Crystal	Symmetry	System	Method	Remark	Result
a (100) superlattice of rutile TiO2 and GeO2	-	1 and 1 cation planes in turn, stress-free, space group Cmmm, the ideal rutile cell's axes, single domain at 0 K and fixed strain	r2SCAN+rVV10 with PBEsol's Born charges and ε∞	this method missed its lab check; undoped rutile TiO2 comes out much too soft	minimum principal static relative permittivity 22.4; second-largest principal static dielectric constant 35.3; largest eigenvalue of the static dielectric tensor 99.8
monoclinic ZrO2	#14	Pd(Zr), net charge -2 e	r2SCAN	such values missed their lab check	oxygen 1s initial-state chemical shift in binding energy, referenced to the perfect lattice and averaged over the 3 atoms in the lower-valued of 2 distinct sets lying 2.0 Å from the centre of the defect -0.15 eV; O 1s BE shift vs. defect-free bulk in the initial-state approximation (single atom 2.0 Å from the defect centre, higher-valued of 2 environments at this distance) 0.08 eV; initial-state O 1s BE shift vs. pristine bulk (one atom at 3.0 Å from the defect center, lower-valued of 2 distinct environments there) -0.87 eV; O 1s BE shift vs. defect-free bulk in the initial-state approximation (single atom 3.0 Å from the defect centre, higher-valued of 2 environments at this distance) -0.79 eV; initial-state O 1s BE shift vs. pristine bulk (one atom at 3.1 Å from the defect center, lower-valued of 2 distinct environments there) -1.00 eV; O 1s BE shift vs. defect-free bulk in the initial-state approximation (single atom 3.1 Å from the defect centre, higher-valued of 2 environments at this distance) -0.26 eV
bare W(110)	-	B atom (in BCl; bonded to Cl, and to 4 W of the surface) of reacted BCl3 (split into BCl (on W) and 2 × Cl (on W)), coverage 0.88 per nm²	r2SCAN ΔSCF on r2SCAN+rVV10 geometries	its lab check passed, but had no case like this; other products may be lower	boron 1s electron binding energy below the Fermi level after calibration against a single experimental peak 188.23 eV
gas-phase reaction Ge(OH)3 → Ge(OH)2 + OH	-	-	CCSD(T)//PBE0-D3(BJ)	not checked against measurements	bond dissociation enthalpy at 298 K 193.2 kJ/mol
monoclinic HfO2	P21/c	La on Hf's site next to a vacancy of O, on the O site with 3 Hf neighbours at a mean 2.08 Å, net spin 0 μB at charge -1 and 1 μB at charge -2	r2SCAN	one charge would lose its carrier to a band; the host also self-traps holes; such energies were too low in their lab check	vertical transition energy for radiative hole capture, initial charge state -2 3.89 eV
dissociative ionization of gas-phase PH2Cl by electron impact to give PHCl⁺ + H + 2e⁻	-	-	ωB97M-V//ωB97X-D3(BJ)	not checked against measurements	thermochemical threshold at 0 K 12.24 eV
clean (0001) facet of Ru	-	reaction Ru(cymene)(chd) → C16H21Ru* + H* (by C-H scission; Ru(cymene)(chd) = (1,3-cyclohexadiene)(p-cymene)ruthenium) at a full inhibitor layer of bis(dimethylamino)dimethylsilane (bound by SiMe2(NMe2)2 → SiC6H17N2* + ½ H2; 1.9 per nm²), less one molecule per cell,, lateral cell area 1.57 nm², under 10 Pa of gas	transition-state theory on optB88-vdW//r2SCAN+rVV10	not checked against measurements; from a constrained structure, not a true saddle; the top may be a constrained point on the way into the layer; with estimated vibrations	kB T² d ln k/dT for the reaction from the adsorbed state at 250 °C 1.30 eV; log10 k_fwd (k_fwd in s⁻¹, adsorbed reactant) at 250 °C 0.5; log10 of the reaction probability at 250 °C -4.2
an isolated pair of neutral Kr and Ag atoms	-	lowest electronic state found, relative to the separate atoms	scalar-relativistic LDA	not checked against measurements	pair interaction energy at an interatomic distance of 2.2 Å 0.836 eV; pair interaction energy at an interatomic distance of 2.4 Å 0.224 eV; pair interaction energy at an interatomic distance of 2.6 Å -0.019 eV; pair interaction energy at an interatomic distance of 2.8 Å -0.106 eV; pair interaction energy at an interatomic distance of 3 Å -0.126 eV
W_3 on clean Si(100)-p(2×2) with buckled dimers	-	minimum-energy surface-parallel geometry	r2SCAN+rVV10	an atom lies within the surface; the flat form isn't level	min. d(W–W), intracluster 2.46 Å; shortest distance to a surface Si atom 2.47 Å; cluster charge by Bader (QTAIM) partitioning 0.88 e; cluster net spin magnetic moment from Hirshfeld analysis 1.5 Bohr magnetons; adhesion energy relative to the free cluster frozen in its supported geometry (positive = bound) 11.55 eV
gaseous IrI3	-	name: iridium triiodide	ωB97M-V//ωB97X-D3(BJ)	a ground state's spin is unsure	change in cation energy upon geometry optimization from the neutral structure -0.18 eV; energy of the optimised anion relative to the vertically formed anion -0.88 eV
CH2NH/TiSi(210) (Si termination, lattice parameters b < c < a)	-	-	optB88-vdW//rev-vdW-DF2	the same calculation in rev-vdW-DF2 missed its lab check	E_ads (negative if bound) -1.60 eV; formation energy relative to CH4(g), NH3(g) and H2(g) 0.74 eV
Mo_W with an adjacent S vacancy in freestanding single-layer 2H-WS2	-	-	dielectric-dependent range-separated hybrid r2SCAN	such values missed their lab check	(0/-1) defect level above the top of the valence band 2.09 eV; (0/-1) defect level below the bottom of the conduction band 0.84 eV; ε(0/-1) − E_vac -4.34 eV
pristine (100) surface of TiN	-	reaction [C2H6N]* + Ru(EtCp)(dmpd) → dmpd* + [C2H6N]Ru(EtCp) (Ru(EtCp)(dmpd) = (2,4-dimethylpentadienyl)(ethylcyclopentadienyl)ruthenium) at a full inhibitor layer of bis(dimethylamino)dimethylsilane (bound by SiMe2(NMe2)2 → SiC4H12N* + C2H6N*; 1.1 per nm²), lateral cell area 1.78 nm², under 10 Pa of gas	transition-state theory on r2SCAN+rVV10	not checked against measurements; a higher saddle may lie on the way; a structure isn't fully relaxed; an upper limit; assumes that the by-product leaves freely; from a constrained structure, not a true saddle; its electronic state is in doubt; the final products' energy is unknown; the true top may be higher; with estimated vibrations	log10 of the net rate per site in s⁻¹ at 150 °C, for this reaction in the absence of competing ones -37.4; log10 of the net rate per site in s⁻¹ at 250 °C, for this reaction in the absence of competing ones -30.6; log10 of the net rate per site in s⁻¹ at 350 °C, for this reaction in the absence of competing ones -25.9
CH3Cl/ScSi(010) (Sc/Si-terminated, axis convention c < a < b)	-	-	r2SCAN+rVV10//rev-vdW-DF2	the same calculation in rev-vdW-DF2 missed its lab check on binding energies; the program warned about an electronic state	adsorption Gibbs free energy ΔG_ads(T, p) at T = 200 °C and p = 10 Pa, harmonic approximation 0.41 eV; adsorption Gibbs free energy ΔG_ads(T, p) at T = 300 °C and p = 10 Pa, harmonic approximation 0.61 eV; adsorption Gibbs free energy ΔG_ads(T, p) at T = 400 °C and p = 10 Pa, harmonic approximation 0.82 eV
In-doped SiGe (F-43m, 8.7×10²⁰ cm⁻³, 3.7% of Ge sites substituted)	-	ordered alloy, neutral dopants in a periodic supercell, undoped r2SCAN lattice parameters, without SOC	r2SCAN	the same calculation in HSE06 missed its lab check	theoretical dopant-induced band-gap change ΔEg between host-derived band edges -0.162 eV
amorphous In-Ga-Zn-O (In:Ga:Zn = 2:1:1)	-	In atom (bonded to 5 O at 2.05 to 2.26 Å), quenched, defect-free, sample ID 6	LAK on r2SCAN geometries	such values missed their lab check, which had only other elements; a learned potential made the glass	¹¹⁵In nuclear quadrupole coupling constant (C_Q) -146 MHz
bare α-Al2O3(0001)	-	C atom (in C2H6N; bonded to 3 H and N; one of 2 alike) of reacted Ta(NMe2)5 (split into C8H24N4Ta (on Al and O) and C2H6N (on Al)), coverage 0.73 per nm²	r2SCAN+rVV10	other products may be lower	shortest C–H bond 1.09 Å; longest C-H bond distance 1.11 Å; r(C-N) 1.44 Å; vertical distance above the highest heavy atom of the adsorbate-free surface 3.0 Å
CoAl thermal ALD on Al/Co-terminated CoAl(110) using sequential pulses of Co(acac)2, AlI3 and H2	-	doses: 10 Pa for 2 s then 100 Pa for 10 s then 100 Pa for 10 s, with 5 s purges, acac: acetylacetonate	a mean-field microkinetic model on rev-vdW-DF2 (worse than guessing on published processes)	this model missed its lab check; the model has no sink for the precursor's carbon, so any that stays limits growth; by-products leave only because the model's crowding weakens their binding; self-limited growth, with solid Al2O3 favoured	net Al atom uptake per ALD cycle at 400 °C 0.53 atoms/nm²; net Co atom uptake per ALD cycle at 400 °C 0.53 atoms/nm²
AlCl3 adsorbed on dried amorphous SiO2, with strained, exposed Si and 1.4 free OH per nm²	-	coverage 0.69 per nm², intact	HSE06-D3//r2SCAN+rVV10	the same calculation in r2SCAN+rVV10 missed its lab check; one small patch, and a learned potential made the glass; the surface is metastable, as it has a lower form; at best metastable, as a reacted form is lower in r2SCAN+rVV10	adsorption energy E_ads, with ½ E(Al2Cl6) as the adsorbate reference -0.95 eV
substrate-free Hf0.5Zr0.5O2 film with a thickness of 8 cation layers, cut parallel to the (101) plane of the polar Pca21 crystal	-	c as the polar axis, Hf layers alternating with Zr layers, each surface carrying 1 adsorbed H2O per 37 Å²	PBEsol on r2SCAN+rVV10 geometries	the same calculation in r2SCAN+rVV10 missed its lab check; includes the effect of the field from its faces' net charge; it may have no barrier to the lower form; only metastable	E_ads per H2O on the clean slab (negative if exothermic) -2.212 eV
cubic Pt	#225	interstitial B (B(i)) diffusion, at the highest-energy saddle point for 3D diffusion, B coordinated by 4 Pt	r2SCAN	run without spin, though r2SCAN would give the crystal moments	q_Bader(B) 1.21 e; B Bader volume 3.9 Å^3
PF/RhSi(011) (MnP-type, Si-terminated, axes b < a < c)	-	-	rev-vdW-DF2	this method missed its lab check	formation energy relative to HF(g), PH3(g) and H2(g) -1.31 eV
reaction Mo(CH2CHCH2)Cp(CO)2* → Mo(CH2CHCH2)Cp(CO)* + CO* on Mo(110) precovered with 4.6 H per nm²	-	lateral cell area: 1.75 nm²	harmonic transition-state theory on optB88-vdW//rev-vdW-DF2	the same calculation in rev-vdW-DF2 missed its lab check on clean surfaces' barriers; may be too fast, as any rise to the separated fragments isn't counted	log10 of the probability of reaction per impinging gas molecule at 300 °C, provided the layer does not block it 0.0
(103)/[010] symmetric tilt GB of β-Sn	-	-	r2SCAN	this method missed its lab check; r2SCAN puts another bulk phase lower; may depend on the cell's size; sensitive to the k-points	grain-boundary energy, γGB 0.193 J/m²; grain boundary excess volume per unit area 0.41 Å